First-principles data

formula; space group; theory; spectral extent of optical hyperbolicity [eV]; avg. Im ε_inter for λ from 800 to 2500 nm
Pt4AuZn5; P4/mmm; r2SCAN; 0.00; 24